Compound, Case, Functional, Remark, Adsorption energy before reaction (negative if bound) [eV], Reaction energy (from the separated reactants to the separated products) [eV], "Reaction energy (from the separated reactants to the adsorbed products, before desorption) [eV]", Desorption energy of the gaseous product [eV]
clean TiO2-terminated (001) surface of tetragonal SrTiO3, "etch step *Ti + *OH + HF(g) → *Ti-F + H2O(g) (HF turning OH into H2O, with its F going to Ti; once the site has reacted with 1 HF), 1.21 nm² supercell", HSE06-D3(BJ)//r2SCAN+rVV10, not checked against measurements, -0.93, -0.47, -1.05, 0.58